DFT results

LDA gives a (0001)-oriented Ag₃Zn surface (No. 194) (9.3 Å thick) (remark: doubtful) a density of states within about 0.2 eV of the Fermi energy of 0.303 states/eV per atom.
PBE gives a (110)-oriented film of TiO₂ (about 10 Å thick, with sulfur in place of the outermost oxygen) a density of states within about 0.2 eV of the Fermi energy of 0.153 states/eV per atom, a degree of spin polarisation around EF of 33.06 % and a largest on-site spin moment of 0.315 Bohr magnetons.
PW91 predicts that a (100)-oriented CoMnCaP₂ surface (No. 119) (3.8 Å thick) (remark: doubtful) has a density of states within about 0.2 eV of the Fermi energy of 1.198 states/eV per atom.
revPBE predicts that the (110) surface of W6Mo (C2/m) (8.6 Å film) has a density of states within about 0.2 eV of the Fermi energy of 0.769 states/eV per atom.